DFT results

magnesium hafnium nitride MgHf3N4 in Pm-3m, no. 221
functional: DFT-PBEsol
electronic DOS in a window of about ±0.2 eV centered on the Fermi energy: 0.158 states/eV per atom
Voigt–Reuss–Hill shear modulus: 186.7 GPa
Young's modulus E in the Hill approximation: 451.4 GPa
elastic constant C11: 548.8 GPa
elastic constant C12: 113.6 GPa
elastic constant C44: 168.5 GPa

GeTi3C3Sn in Amm2
functional: OFR2
electronic DOS in a window of about ±0.2 eV centered on the Fermi energy: 0.394 states/eV per atom

hcp gold
functional: MS2
electronic DOS in a window of about ±0.2 eV centered on the Fermi energy: 0.294 states/eV per atom
average Fermi velocity: 13.01 10⁵ m/s

Mg-La-Cu-Zn compound MgLaCu2Zn2 in P-3m1, no. 164
functional: rev-vdW-DF2
electronic DOS in a window of about ±0.2 eV centered on the Fermi energy: 0.700 states/eV per atom

fluorite-type PtSn2 in Fm-3m
functional: optB86b-vdW
electronic DOS in a window of about ±0.2 eV centered on the Fermi energy: 0.356 states/eV per atom
average Fermi velocity: 9.053 10⁵ m/s

silver mercury lead telluride Ag2HgPbTe4 in I-42m, no. 121
functional: DFT-PBEsol
electronic DOS in a window of about ±0.2 eV centered on the Fermi energy: 0.288 states/eV per atom
Voigt–Reuss–Hill shear modulus: 11.07 GPa
Young's modulus E in the Hill approximation: 30.59 GPa
elastic constant C11: 52.97 GPa
elastic constant C12: 39.12 GPa
elastic constant C13: 38.91 GPa

Zr-Ag-Zn compound Zr3AgZn2 in P4/mmm, no. 123, -1.6% biaxial strain in the (001) plane
functional: rev-vdW-DF2
electronic DOS in a window of about ±0.2 eV centered on the Fermi energy: 0.674 states/eV per atom

In3BN2P2 in P-4m2
functional: DFT-HSE06
electronic DOS in a window of about ±0.2 eV centered on the Fermi energy: 0.055 states/eV per atom

Mg-Y-Au compound Mg3YAu4 in P4/mmm, no. 123, on the lattice of Mg3YPd4
functional: DFT (LDA)
electronic DOS in a window of about ±0.2 eV centered on the Fermi energy: 0.402 states/eV per atom

FeB-type zirconium monogermanide
functional: DFT-HSE06
electronic DOS in a window of about ±0.2 eV centered on the Fermi energy: 0.180 states/eV per atom

TaCoCu4 in F-43m
functional: DFT (LDA)
electronic DOS in a window of about ±0.2 eV centered on the Fermi energy: 0.398 states/eV per atom

lithium cadmium fluoride Li2CdF6 in Fm-3m, no. 225
functional: DFT-PBEsol
remark: doubtful: a missing or small moment may come from starting with too little spin, or none
electronic DOS in a window of about ±0.2 eV centered on the Fermi energy: 0.722 states/eV per atom

Ti2Rh2Co3Ni in Fmmm, +2.4% uniaxial strain along [001]
functional: DFT-HSE06
electronic DOS in a window of about ±0.2 eV centered on the Fermi energy: 0.328 states/eV per atom
E_strain: 5.312 meV/atom
uniaxial tensile stress (negative in compression): 6.175 GPa

ordered Zr2Al0.5Ga0.5 in I422, no. 97
functional: DFT (LDA)
electronic DOS in a window of about ±0.2 eV centered on the Fermi energy: 1.113 states/eV per atom

strontium silver silicide SrAgSi3 in I4mm, no. 107, -1.2% biaxial strain in the (110) plane
functional: DFT-PBEsol
electronic DOS in a window of about ±0.2 eV centered on the Fermi energy: 0.247 states/eV per atom
E_strain: 2.204 meV/atom
⟨σ∥⟩ (tension positive): -1.543 GPa

rock-salt vanadium carbide in Fm-3m, no. 225, +1.12% shear strain between [110] and [001]
functional: DFT-HSE06
electronic DOS in a window of about ±0.2 eV centered on the Fermi energy: 0.409 states/eV per atom
average Fermi velocity: 6.358 10⁵ m/s
E_strain: 0.597 meV/atom
shear stress: 2.090 GPa

scandium palladium sulfide ScPd5S in P4/mmm, no. 123
functional: DFT-r2SCAN
remark: doubtful: the average over energy may be far from the value at the Fermi level itself, and can even change the other way
electronic DOS in a window of about ±0.2 eV centered on the Fermi energy: 0.461 states/eV per atom

Mg-Ag-In compound Mg4Ag3In in P4/mmm, no. 123
functional: DFT-PBEsol
electronic DOS in a window of about ±0.2 eV centered on the Fermi energy: 0.267 states/eV per atom

Ta2C in P-31m
functional: TM
electronic DOS in a window of about ±0.2 eV centered on the Fermi energy: 0.358 states/eV per atom

plutonium trichloride (PuCl3) in P63/m, no. 176, +4.5% biaxial strain in the (0001) plane
functional: DFT-HSE06
remark: doubtful
electronic DOS in a window of about ±0.2 eV centered on the Fermi energy: 0.692 states/eV per atom
spin polarization around the Fermi energy: 100 %

Mg-Pt-Pd compound Mg2PtPd in Cmmm, no. 65
functional: TM
electronic DOS in a window of about ±0.2 eV centered on the Fermi energy: 0.221 states/eV per atom
average Fermi velocity: 10.22 10⁵ m/s

yttrium indium scandium telluride YInSc2Te2 in P4mm, no. 99, +1.6% biaxial strain in the (001) plane
functional: DFT-PBEsol
electronic DOS in a window of about ±0.2 eV centered on the Fermi energy: 0.944 states/eV per atom
E_strain: 2.663 meV/atom
⟨σ∥⟩ (tension positive): 1.232 GPa

Sr-La-Ag-Sn compound SrLaAg2Sn2 in P-3m1, no. 164
functional: DFT-PBEsol
electronic DOS in a window of about ±0.2 eV centered on the Fermi energy: 0.462 states/eV per atom
Voigt–Reuss–Hill shear modulus: 30.13 GPa
Young's modulus E in the Hill approximation: 75.43 GPa
elastic constant C11: 118.3 GPa
elastic constant C12: 29.95 GPa
elastic constant C13: 34.84 GPa

Ni-Al-Ga compound NiAl4Ga in P4/mmm, no. 123
functional: DFT (LDA)
electronic DOS in a window of about ±0.2 eV centered on the Fermi energy: 0.259 states/eV per atom

Cu-Ga compound Cu8Ga in I4/mmm, no. 139, on the lattice of Pd8Ga
functional: DFT-r2SCAN
remark: doubtful
electronic DOS in a window of about ±0.2 eV centered on the Fermi energy: 0.357 states/eV per atom

Ta-W-Mo compound TaW2Mo in C2/m, no. 12
functional: DFT-PBEsol
electronic DOS in a window of about ±0.2 eV centered on the Fermi energy: 0.367 states/eV per atom
average Fermi velocity: 7.715 10⁵ m/s
Voigt–Reuss–Hill shear modulus: 128.8 GPa
Young's modulus E in the Hill approximation: 335.7 GPa
polarization-averaged intraband plasma energy: 6.860 eV
orientationally averaged ρλ figure of merit: 9.993 10⁻¹⁶ Ω m²

V-Ni-Bi compound VNi6Bi in P4/mmm, no. 123, -1% biaxial strain in the (001) plane
functional: N12
remark: doubtful: the average over energy may be far from the value at the Fermi level itself, and can even change the other way
electronic DOS in a window of about ±0.2 eV centered on the Fermi energy: 0.795 states/eV per atom

beta-dichromium nitride
functional: SCAN+rVV10
electronic DOS in a window of about ±0.2 eV centered on the Fermi energy: 0.968 states/eV per atom

Al5N2P2Sb in R3m, no. 160
functional: r2SCAN+SOC
remark: doubtful
electronic DOS in a window of about ±0.2 eV centered on the Fermi energy: 0.177 states/eV per atom

TaNbCS2 in C2/m, no. 12, on the lattice of TaNbCSe2
functional: BEEF-vdW
electronic DOS in a window of about ±0.2 eV centered on the Fermi energy: 0.302 states/eV per atom

cobalt monogermanide (CoGe) in P6/mmm, no. 191
functional: DFT-HSE06
electronic DOS in a window of about ±0.2 eV centered on the Fermi energy: 0.230 states/eV per atom

W-Pt-Cu compound WPt2Cu in P4/mmm, no. 123
functional: r2SCAN+SOC
electronic DOS in a window of about ±0.2 eV centered on the Fermi energy: 0.428 states/eV per atom
average Fermi velocity: 5.519 10⁵ m/s